Computed values

compound	space group	case	measured	theory	result
D019 YAl3	P63/mmc	-	-	rev-vdW-DF2	volume 19.6 Å³/atom
stephanite (Ag5SbS4)	-	structure from r2SCAN relaxation	band gap = 1.6 eV (stephanite)	r2SCAN0	computed least direct gap 2.51 eV
TaCl5	No. 12	-	formation enthalpy = -1.484 eV/atom (monoclinic, 298 K)	vdW-DF2	formation energy -1.63 eV/atom
BaMn2P2	No. 139	-	-	optB88-vdW	isotropic shear modulus 39.1 GPa; isotropic Young's modulus 95.4 GPa; isotropic Poisson's ratio 0.221; elastic constant C11 119 GPa; elastic constant C12 24.7 GPa; elastic constant C13 34.2 GPa